| Formula | Space group | Case | Method | Remark | Isotropic ²⁹Si hyperfine coupling a [MHz] | Axial ²⁹Si hyperfine coupling b (A∥ = a + 2b) [MHz] |
|---|---|---|---|---|---|---|
| silicon | - | pair made of substitutional Se and substitutional Bi (Se(Si)–Bi(Si)), charge 0, spin 1/2, about C3v symmetry, nucleus: Si with 4 Si at 2.36 Å, 3.66 Å from the atom with the most spin, mean of 6 alike | HSE06 hybrid DFT | probably depends on the cell's size; the isotropic part lacks core polarization | -14.8 | -0.69 |
| 4H-silicon carbide | P63mc | Rh-for-Si substitution (Rh(Si)), 4H polytype, charge -1, spin 1, on the hexagonal site of Si, about Cs symmetry, nucleus: Si with 4 C at 1.84 to 1.90 Å, 3.1 Å from the atom with the most spin, mean of 2 alike | r²SCAN on HSE06 geometries | the ground state is unsure; the isotropic part lacks core polarization | -11.8 | -0.61 |